At the r²SCAN molecular dynamics level, the recoil ejection of H from the surface of rearranged form of amorphous HfO2 with F, then modified (added HF: 0.8 per nm²) (1.19 nm² slab at 0 K, H launched at 7.959 eV along the outward normal from 2.64 Å below the top atom, 1 bond to substrate O, single run) (remark: a learned potential made the glass) shows a PE gain (t = 16.8 fs) of 5.53 eV, a PE gain (t = 23.24 fs) of 5.85 eV and a PE gain (t = 29.98 fs) of 6.04 eV.

According to GGA-PBEsol, the band of the skeletal bend at Si bonded to C, N and two O (mixed with the Si-C stretch of C bonded to two C and Si; the highest in wavenumber of 3 such; one mode per cell) at the reacting site after the step N-H* + SiPh(OMe)3 → N-SiPh(OMe)2* + MeOH on (0001) face of beta-Si₃N₄ carrying 6.0 NH₂ sites and 6.0 NH sites per nm² (1.5 nm² surface cell) (remark: not checked against measurements; the product may have lower forms; rough, from few k-points) has an IR band intensity per simulation cell (sum over both field directions parallel to the surface) of 170 km/mol.

At the r²SCAN level, silicon-site nickel in zircon (ZrSiO₄) (remark: this charge state isn't settled) shows a Bader charge of the Ni atom in charge state +2 of 1.59 e, a Bader charge of the Ni atom in charge state +1 of 1.59 e and a Bader charge of the Ni atom in charge state 0 of 1.55 e.

At the optB86b-vdW on r²SCAN geometries level, Ni on Nb's site in NbN [P-6m2] (rich limits set by the pure elements or spontaneous vacancies, ignoring other compounds) (remark: not checked against measurements) shows a Ni impurity formation energy in the Nb-rich limit, referenced to bulk Ni of 3.46 eV and a Ni impurity formation energy in the N-rich limit, referenced to bulk Ni of 0.79 eV.

At the rev-vdW-DF2 level, boron in-diffusion at Rh(100) (1.7 B/nm², most stable site at depth ≤ 2.15 Å → most stable site at 2.15–4.3 Å depth) (remark: not checked against measurements) shows an overall barrier height excluding zero-point energy of 1.91 eV, a ΔE_ZPE (transition state minus initial state) of -0.04 eV and a pre-exponential factor k_0 of the rate coefficient at 300 °C of 1.1e+13 s⁻¹.

At the HSE06//r²SCAN+rVV10 level, the reaction 1/2 F2(g) → F(surface) on F/Si(100), coverage 13.5 F nm⁻², adsorbed on the clean p(2×2) buckled-dimer reconstruction (1.18 nm² supercell) (remark: r2SCAN+rVV10 missed its lab check on metals; a rebuilt layer, which a real surface needn't reach) shows an integral reaction energy at this coverage, averaged from zero coverage of -4.42 eV and an average reaction energy from 10.2 per nm² to this coverage of -4.05 eV.

According to G0W0@ωB97X-D3(BJ)//ωB97X-D3(BJ), gaseous Ge(CH2tBu)Cl3 (name: trichloro(neopentyl)germane) has a BE of occupied level 7 (levels counted from the highest, degeneracies grouped) of 13.3 eV, a BE of occupied level 8 (levels counted from the highest, degeneracies grouped) of 13.6 eV, a BE of occupied level 9 (levels counted from the highest, degeneracies grouped) of 14.0 eV, a BE of occupied level 10 (levels counted from the highest, degeneracies grouped) of 14.4 eV, a BE of occupied level 11 (levels counted from the highest, degeneracies grouped) of 14.9 eV and a BE of occupied level 12 (levels counted from the highest, degeneracies grouped) of 15.5 eV.

At the LAK ΔSCF on r²SCAN geometries level, an In atom (with a share of the trapped electrons; neighbours O at 2.08, 2.17, 2.29 and 2.38 Å; nearest metal Ga at 2.71 Å; 4.93 Å from the defect) at interstitial H (charge -1; as a hydroxyl; nearest metals Ga at 2.4 Å, Ga at 2.5 Å, In at 3.1 Å, Ga at 3.3 Å and Ga at 3.3 Å) in amorphous oxide with a metal composition of In:Ga:Zn = 1:2:1 (remark: not checked against measurements; a learned potential made the glass; metals trap two of the electrons, and in HSE06 such forms are almost never as stable as charge +1; includes a lasting rearrangement of the glass; without the cell's charged background, about 0.2 eV higher per unit of positive charge) shows an In 3d binding energy relative to the average for indium in the defect-free film of -0.29 eV.